DFT results

Crystal	Space group	Functional	Electrons per atom (filled shells, Ag 4d)	Band centre from the valence band top (filled shells, Ag 4d) [eV]	Electrons per atom (filled shells, Al 3p)	Electrons per atom (filled shells, Te 5s)	Band centre from the valence band top (filled shells, Te 5s) [eV]	Electrons per atom (filled shells, Te 5p)
ordered AgAlTe$_{0.5}$S$_{1.5}$	C2	r²SCAN	9.9	-2.93	1.7	1.7	-10.73	4.6